{"formula": "In2GaN3", "sg": "P-3m1", "case": "+1.5% uniaxial strain along [0001], other dimensions held", "xc": "PBEsol0", "theoretical band gap [eV]": 1.98}
{"formula": "IrRbKCsH6", "sg": "#216", "xc": "DFT (PBEsol)", "remark": "without LO-TO splitting", "highest phonon wavenumber at q = 0 (without LO–TO splitting) [cm^-1]": 2070}